At the DFT (r2SCAN) level, Ba1 Ca1 Mn2 O6 (P4/mmm, #123) (remark: not the ground state) shows a formation energy of -2.49 eV per atom.
According to DFT (PBE), PbHgSe2 (P-6m2) (remark: doubtful: it includes the strain energy of another functional's geometry) has a formation energy of -0.19 eV per atom.
According to r2SCAN+SOC, C1 Se1 Zn1 Zr1 (P3m1, #156) has a formation energy of -0.09 eV per atom.
At the DFT (PBE) level, Ba2 O9 Sr1 Ti3 (Pmm2, #25) shows a formation energy of -3.11 eV per atom.
According to DFT (PBEsol), Co3 Cu2 Pd1 (P3m1, #156) has a formation energy of 0.11 eV per atom.
According to DFT (PBEsol), Pb1 Se1 Sn1 Te1 (P4/mmm, #123) has a formation energy of -0.36 eV per atom.
According to DFT (PBE), Ge1 Pd1 W1 (P-62m, #189) has a formation energy of 0.12 eV per atom.
At the rSCAN level, Ge1 S1 Se1 Sn1 (R3m, #160) (remark: doubtful: it includes the strain energy of another functional's geometry) shows a formation energy of -0.29 eV per atom.